Compound & Symmetry & Functional & Remark & Calculated band gap [eV] \\
\hline
Ag1 Al2 Au2 La1 & P-3m1 & r²SCAN & - & 0.0 \\
In2 Se4 Sr1 & I422 & HSE & - & 2.6 \\
As1 Co1 O1 Sm1 & P4/nmm & HSE & 4f levels left out & 0.0 \\
MgMo$_2$O$_7$ (magnesium dimolybdate) & P2$_1$/c & HSE & - & 5.1 \\
Ge1 Ni5 S2 & I4/mmm & r²SCAN+rVV10 & - & 0.0 \\
AgIn5Ga2 & Cmcm & r²SCAN & - & 0.0 \\
Bi1 Ca2 O6 Pt1 & P2$_1$/c & HSE & - & 0.3 \\
Ag3 K4 O6 & C2/m & HSE & - & 1.0 \\